## VMoS4 (P-6m2)
r2SCAN+rVV10 results
quadrupole coupling size (Mo): 4.10 MHz
highest NQR line (Mo): 1.23 MHz

## Nd2NCl2F (Ibam)
DFT (r2SCAN) results
quadrupole coupling size (Cl): 1.72 MHz
highest NQR line (Cl): 0.876 MHz
field gradient Vzz (F): -1.34 ×10²¹ V/m²
field gradient's asymmetry (F): 0.97

## Mg$_{2}$Pt$_{9}$Sb (P4/mmm)
DFT (r2SCAN) results
quadrupole coupling size (Sb): 86.8 MHz
highest NQR line (Sb): 26.0 MHz

## Cu$_{3}$Ni (P6$_{3}$/mmc)
DFT (r2SCAN) results
quadrupole coupling size (Cu): 3.47 MHz
highest NQR line (Cu): 1.90 MHz